At the B3LYP-D4/C-PCM with 12 explicit outer waters level, the [Ru(CH₂N₅)(CH₃N₅)(OH)₂(H₂O)₂] species in an aqueous medium (octahedral, doublet, ligand bound by 2 ring N, protonated at ring N; ligand, in any protonation state: 5-aminotetrazolate) shows a mean Ru–N_ring bond distance of 2.064 angstrom, a ⟨r(Ru–OOH)⟩ of 1.986 angstrom, an average Ru–O distance to the coordinated water molecules of 2.109 angstrom, a number of H-bonds donated to outer-shell waters of 4 and a number of solute–outer water hydrogen bonds with the solute as acceptor of 7.